First-principles data

compound & system & method & remark & result \\
\hline
Ir(111) (clean surface) & F atom (bonded to Ir of the surface; one of 2 alike) of reacted F2 (split into 2 × F (on Ir)), coverage 0.98 per nm² & r2SCAN ΔSCF on r2SCAN+rVV10 geometries & its lab check passed, but had no case like this; other products may be lower & core-level F 1s binding energy (from the Fermi level, calibrated to one measured line) 681.72 eV \\
heavily magnesium-doped InAs (F-43m, 1.1×10²¹ dopant atoms/cm³ on 6.25% of the indium sites) & periodic array of neutral dopants, at the undoped r2SCAN+rVV10 lattice, no spin-orbit coupling & r²SCAN & not checked against measurements & Fermi level below the valence band edge 0.263 eV; Fermi level below the conduction band edge 0.552 eV \\
2H-MoTe2 & Sn atom occupying a Te lattice site, with the pure elements as reservoirs & rev-vdW-DF2 with HSE06 band edges & not checked against measurements & formation energy with Fermi level in mid gap 1.84 eV; most stable charge with Fermi level in mid gap 0.00 e \\
aqueous-phase scission of the silicon–germanium bond in SiH(GeH3)(SiH3)-GeH3 (a molecular model for SiGe) by the HF2⁻ ion & 3 further explicit waters, etchant at 1 mol/L, associative path & r2SCAN-D4/SMD//B3LYP-D4 & this method missed its lab check; ωB97M-V's barriers for Ge and SiGe are far above those from measured etch rates & Gibbs energy barrier at 25 °C (largest rise from the reactants or any minimum reached first) 93.7 kJ/mol; log10 of the Eyring rate per bond in s⁻¹ (25 °C, 1 mol/L of etchant) -3.6 \\